First-principles data

When Cu hopping between interstitial positions in TaB2 [P6/mmm, #191] is calculated with DFT (r2SCAN), the magnetic moment of the copper atom in the minimum-energy configuration is 0.0 Bohr magnetons, the relaxation volume in the lowest-energy state is 18.7 Å^3 and the d_min(Cu-B) in the lowest-energy configuration is 1.94 Å.

We ran RPBE//rev-vdW-DF2 on cyclo[C(CH2CH3)(O)CHCCHCH](ads) + O(ads) → cyclo[C(CH2CH3)(O)CCCHCH](ads) + OH(ads) on Rh(211) and found that its ΔE‡ from the separately adsorbed reactants is 0.96 eV.